Within r2SCAN, Bi2ZnF11 [#72] is found to have an ε2 at 3 eV excluding the intraband (Drude) term of 1.5 and an ε2 at 5 eV excluding the intraband (Drude) term of 1.4.
SrCa2PbCl8 [#10] was studied in r2SCAN shifted to the HSE06 gap + SOC, where its direct optical absorption onset E_onset at 1 μm⁻¹ equals 4.58 eV, its theoretical E_onset − Eg equals 0.08 eV, its direct optical absorption onset E_onset at 10 μm⁻¹ equals 4.64 eV, its optical absorption coefficient for vertical transitions at a wavelength of 589 nm equals 0.00 per μm and its ideal solar cell efficiency for a 0.5 μm thick absorber with direct absorption only equals 0.0 %.
Ga11O15N [#1] was studied in r2SCAN, where its energy separation ΔE to the next valence band equals 0.03 eV.
Within r2SCAN, ScNiSn [#62] is found to have a mean atoms-in-molecules (AIM) basin volume for Sc of 11.7 Å3, a mean atoms-in-molecules (AIM) basin volume for Ni of 17.9 Å3 and a mean atoms-in-molecules (AIM) basin volume for Sn of 24.4 Å3.